{"compound": "RbAgTe", "space_group": "I41md", "method": "HSE06 hybrid DFT", "theoretical least direct gap [eV]": 1.21}
{"compound": "H3AsO3", "space_group": "R-3", "method": "HSE06 hybrid DFT", "theoretical least direct gap [eV]": 5.51}
{"compound": "bismuth sulfide (BiS2)", "space_group": "C2/m", "method": "HSE06 hybrid DFT", "theoretical least direct gap [eV]": 1.92}
{"compound": "mercury cadmium oxide (HgCdO2)", "space_group": "R-3m", "method": "r2SCAN+rVV10", "theoretical least direct gap [eV]": 0.87}